First-principles data

Crystal; Case; Functional; Remark; Highest local vibrational mode frequency of the defect (harmonic, frozen host) [cm-1]; Bader charge of that N [e]
substitutional N at the O site in amorphous InGaZnO4 quenched at 3 K/ps; charge -1, as a nitride ion, with N bonded to Ga at 1.89 Å, Ga at 1.94 Å, Ga at 1.95 Å, Ga at 2.11 Å; r2SCAN; a learned potential made the glass; 679; -1.64